Computed values

near-interface O vacancy with both H and F added, for a-Al₂O₃ on a-InGaZnO₄, depth in a-InGaZnO₄ = 2.4 Å, relative to interface 1 by r2SCAN meta-GGA (remark: one site in one model; a nearby site is lower; a lower state of another sort isn't counted; a lower structure may be missing; not checked against measurements) → binding energy (positive if bound) relative to a free H atom and a free F atom (charge +2 before and after) 8.99 eV, binding energy (positive if bound) relative to a free H atom and a free F atom (Fermi level at the VBM of amorphous InGaZnO4) 8.99 eV, binding energy (positive if bound) relative to a free H atom and a free F atom (Fermi level at mid-gap of amorphous InGaZnO4) 8.99 eV, binding energy (positive if bound) relative to a free H atom and a free F atom (Fermi level at the CBM of amorphous InGaZnO4) 8.99 eV
complex of an O vacancy with extra H and F near the SiO₂/InGaZnO₄ interface (both amorphous, model 2), depth in a-InGaZnO₄ = 0.5 Å, relative to interface 1 by r2SCAN meta-GGA (remark: one site in one model; includes a wider rearrangement of the stack; a lower structure may be missing; not checked against measurements) → binding energy (positive if bound) relative to a free H atom and a free F atom (charge +2 before and after) 8.87 eV, binding energy (positive if bound) relative to a free H atom and a free F atom (Fermi level at the VBM of amorphous InGaZnO4) 8.87 eV, binding energy (positive if bound) relative to a free H atom and a free F atom (Fermi level at mid-gap of amorphous InGaZnO4) 8.87 eV, binding energy (positive if bound) relative to a free H atom and a free F atom (Fermi level at the CBM of amorphous InGaZnO4) 8.87 eV